First-principles data

With ωB97X-D3(BJ), we obtain for the transition state of the gas-phase ligand exchange Ir(acac)(cod) + AlI3 → Ir(cod)I + Al(acac)I2 (singlet path, step 1 of 2; acac: acetylacetonate, cod: 1,5-cyclooctadiene) an Ir–O distance (bond broken in the reaction) of 2.08 angstrom, an Ir-O Mayer bond order (bond broken by the reaction) of 0.61, an Al–I distance (bond broken in the reaction) of 2.59 angstrom, an Al-I Mayer bond order (bond broken by the reaction) of 0.78, an Ir-I internuclear distance for the bond formed in going from reactants to products of 2.74 angstrom and a Mayer bond order of the Ir–I bond formed in the reaction of 0.51.
Calculations on the gas-phase ligand exchange Ir(acac)(cod) + AlI3 → Ir(cod)I + Al(acac)I2 (acac: acetylacetonate, cod: 1,5-cyclooctadiene) with ωB97X-D3(BJ) yield a r(Ir–O) of the reacting bond in the first reactant of 2.06 angstrom, a Mayer bond order of the reacting Ir-O bond in the first reactant of 0.87, an Ir Hirshfeld charge (first reactant) of 0.20 e, a reacting Al-I bond distance in reactant 2 of 2.43 angstrom, a MBO of the reacting Al–I bond in reactant 2 of 1.29 and a Hirshfeld charge on Al in the second reactant of 0.35 e.